According to r2SCAN, U₄FeGa₁₂ (space group Im-3m) has a U 6d projected DOS at the Fermi level (states/eV per U atom) of 0.31, a U 5f projected DOS at the Fermi level (states/eV per U atom) of 0.73, a Fe 3d projected DOS at the Fermi level (states/eV per Fe atom) of 0.96, a Ga 4s projected DOS at the Fermi level (states/eV per Ga atom) of 0.019 and a Ga 4p projected DOS at the Fermi level (states/eV per Ga atom) of 0.13.
At the r2SCAN level, V₈C₇ (space group P4₃32) shows a V 3d projected DOS at the Fermi level (states/eV per V atom) of 0.88 and a C 2p projected DOS at the Fermi level (states/eV per C atom) of 0.074.
According to r2SCAN, TiNbMnFe (space group P4mm) has a Ti 3d projected DOS at the Fermi level (states/eV per Ti atom) of 0.20, a Nb 4d projected DOS at the Fermi level (states/eV per Nb atom) of 0.21, a Mn 3d projected DOS at the Fermi level (states/eV per Mn atom) of 0.23 and a Fe 3d projected DOS at the Fermi level (states/eV per Fe atom) of 0.34.
At the r2SCAN level, MgPdPtCu (space group F-43m) shows a Pd 4d projected DOS at the Fermi level (states/eV per Pd atom) of 0.096, a Pt 5d projected DOS at the Fermi level (states/eV per Pt atom) of 0.10 and a Cu 3d projected DOS at the Fermi level (states/eV per Cu atom) of 0.12.
At the r2SCAN level, La₂Ru₁₂P₇ (space group P-6) shows a La 5d projected DOS at the Fermi level (states/eV per La atom) of 0.34, a La 4f projected DOS at the Fermi level (states/eV per La atom) of 0.073, a Ru 4d projected DOS at the Fermi level (states/eV per Ru atom) of 0.53 and a P 3p projected DOS at the Fermi level (states/eV per P atom) of 0.14.
At the r²SCAN+rVV10 level, SnAs₂Te₄ (space group Cmcm) shows a Sn 5s projected DOS at the Fermi level (states/eV per Sn atom) of 0.014, a Sn 5p projected DOS at the Fermi level (states/eV per Sn atom) of 0.015, an As 4s projected DOS at the Fermi level (states/eV per As atom) of 0.002, an As 4p projected DOS at the Fermi level (states/eV per As atom) of 0.018, a Te 5s projected DOS at the Fermi level (states/eV per Te atom) of 0.001 and a Te 5p projected DOS at the Fermi level (states/eV per Te atom) of 0.023.
At the r2SCAN level, RhCuGa₆ (space group Cmmm) shows a Rh 4d projected DOS at the Fermi level (states/eV per Rh atom) of 0.49, a Cu 3d projected DOS at the Fermi level (states/eV per Cu atom) of 0.15, a Ga 4s projected DOS at the Fermi level (states/eV per Ga atom) of 0.063 and a Ga 4p projected DOS at the Fermi level (states/eV per Ga atom) of 0.33.
According to r2SCAN, In₃GeO₆ (space group Cmc2₁) has an In 5s projected DOS at the Fermi level (states/eV per In atom) of 0.10, an In 5p projected DOS at the Fermi level (states/eV per In atom) of 0.054, a Ge 4s projected DOS at the Fermi level (states/eV per Ge atom) of 0.038, a Ge 4p projected DOS at the Fermi level (states/eV per Ge atom) of 0.025 and an O 2p projected DOS at the Fermi level (states/eV per O atom) of 0.049.
At the r²SCAN+U+rVV10 level, BaAgCu₂Cl₆ (space group P-1) shows an Ag 4d projected DOS at the Fermi level (states/eV per Ag atom) of 0.25, a Ba 5d projected DOS at the Fermi level (states/eV per Ba atom) of 0.036, a Cu 3d projected DOS at the Fermi level (states/eV per Cu atom) of 1.14 and a Cl 3p projected DOS at the Fermi level (states/eV per Cl atom) of 0.25.
At the r2SCAN level, Sr₃Mg₂In₃ (space group Cmcm) shows a Sr 4d projected DOS at the Fermi level (states/eV per Sr atom) of 0.61, an In 5s projected DOS at the Fermi level (states/eV per In atom) of 0.029 and an In 5p projected DOS at the Fermi level (states/eV per In atom) of 1.04.
According to r²SCAN+rVV10, BaCoP (space group P4/nmm) has a Ba 5d projected DOS at the Fermi level (states/eV per Ba atom) of 0.53, a Co 3d projected DOS at the Fermi level (states/eV per Co atom) of 0.48 and a P 3p projected DOS at the Fermi level (states/eV per P atom) of 0.23.
According to r2SCAN, V₁₂CrAl₃ (space group Pmmm) has a V 3d projected DOS at the Fermi level (states/eV per V atom) of 0.90, a Cr 3d projected DOS at the Fermi level (states/eV per Cr atom) of 0.25 and an Al 3p projected DOS at the Fermi level (states/eV per Al atom) of 0.14.